[transition-state theory on rev-vdW-DF2//r²SCAN+rVV10] bare TiN(100) slab, Mo(CO)6 adsorbed on a full inhibitor layer of 1,2,4-triazole (bound by triazole → C2H2N3* + ½ H2; 5.6 per nm²), cell footprint 1.78 nm² (remark: not checked against measurements; with estimated vibrations): Arrhenius desorption activation energy of the intact molecule at 250 °C = 0.43 eV, 150 °C rate constant for desorption as the intact molecule, as log10(k/s⁻¹) = 11.3, 250 °C rate constant for desorption as the intact molecule, as log10(k/s⁻¹) = 12.3, 350 °C rate constant for desorption as the intact molecule, as log10(k/s⁻¹) = 12.9
[transition-state theory on rev-vdW-DF2//r²SCAN+rVV10] bare W(110), reaction [C8H18O3P]H* + HfCl4 → [C8H18O3P]HfCl3* + HCl at a full inhibitor layer of octylphosphonic acid (bound by OctPO3H2 → PC8H18O3* + ½ H2; 5.4 per nm²), 1.48 nm² cell, gas at 10 Pa (remark: not checked against measurements; from a constrained structure, not a true saddle; the final products' energy is unknown; with estimated vibrations): base-10 logarithm of the per-site net rate in s⁻¹ at 150 °C, assuming no competing reactions = -51.4, base-10 logarithm of the per-site net rate in s⁻¹ at 250 °C, assuming no competing reactions = -41.9, base-10 logarithm of the per-site net rate in s⁻¹ at 350 °C, assuming no competing reactions = -35.4
[optB88-vdW//r²SCAN+rVV10] amorphous HfO2 with 6.7 OH/nm² after Mo(cht)(CO)3 → Mo(cht)(CO)2* + CO, reaction Mo(cht)(CO)2* + H2 → MoH(cht)(CO)2* + H* (with that H on an atom that held the fragment, with further changes of bonds), cell footprint 1.19 nm² (remark: not checked against measurements; one patch of a glass that a learned potential made; other bonds change too; the precursor's own reaction is doubtful; the reference surface relaxed to a lower form; the saddle may be that of another motion; the surface rearranged as it relaxed): energy barrier with respect to the adsorbed state = 0.89 eV, apparent barrier (transition state vs. separated reactants) = 0.76 eV
[rev-vdW-DF2//r²SCAN+rVV10] amorphous SiO2 with 4.1 OH per nm², reaction CoCp(CO)2 → Co(C5H5)(CO)* + CO (CoCp(CO)2 = dicarbonyl(cyclopentadienyl)cobalt) at a full inhibitor layer of bis(dimethylamino)dimethylsilane (bound by SiMe2(NMe2)2 + H* → SiC4H12N* + C2H7N; 2.1 per nm²), less one molecule per cell,, 1.45 nm² cell (remark: not checked against measurements; one patch of a glass that a learned potential made; the reference layer relaxed to a lower form; the slab has a lower form): apparent barrier (transition state vs. separated reactants) = 1.63 eV, energy barrier with respect to the adsorbed state = 2.23 eV, ETS(inhibited) − ETS(uninhibited), each at its best site = 0.22 eV, ΔEr for forming the adsorbed products from the non-interacting reactants = 1.59 eV, reaction energy from the separated reactants to the separated products = 1.79 eV
[rev-vdW-DF2//r²SCAN+rVV10] Ru(0001) with O adatoms occupying 25% of the hcp hollow sites in a (2×2) array, reaction [C6H6N]* + MoCl5 → Cl* + [C6H6N]MoCl4* at a full inhibitor layer of aniline (bound by aniline → C6H6N* + ½ H2; 4.0 per nm²), cell footprint 1.76 nm² (remark: not checked against measurements; an unconfirmed saddle; the adsorbed precursor is ionized, so this holds only at about one per cell): energy barrier with respect to the adsorbed state = 2.37 eV
[transition-state theory on rev-vdW-DF2//r²SCAN+rVV10] clean (100) surface of copper, reaction Hf(NMe2)4 → C8H23HfN4* + H* (by C-H scission; Hf(NMe2)4 = tetrakis(dimethylamido)hafnium) at a full inhibitor layer of butanethiol (bound by BuSH → C4H9S* + ½ H2; 5.9 per nm²), supercell area 1.01 nm², p_gas = 10 Pa (remark: not checked against measurements; a surface atom is drawn up, over an unknown barrier; from a constrained structure, not a true saddle; the final products' energy is unknown; with estimated vibrations): base-10 logarithm of the per-site net rate in s⁻¹ at 150 °C, assuming no competing reactions = -48.1, base-10 logarithm of the per-site net rate in s⁻¹ at 250 °C, assuming no competing reactions = -39.9, base-10 logarithm of the per-site net rate in s⁻¹ at 350 °C, assuming no competing reactions = -34.3
[transition-state theory on HSE06-D3(BJ)//r²SCAN+rVV10] amorphous Al2O3 surface bearing 7.2 OH groups per nm², reaction MoCl5 → MoCl4* + Cl* at a full inhibitor layer of octylphosphonic acid (bound by OctPO3H2 → OctPO3H2*; 4.5 per nm²), supercell area 1.11 nm², p_gas = 10 Pa (remark: not checked against measurements; from a constrained structure, not a true saddle; one patch of a glass that a learned potential made; the reference layer relaxed to a lower form; the slab has a lower form; with estimated vibrations): log10(k/s⁻¹) from the adsorbed state at 400 °C = -26.9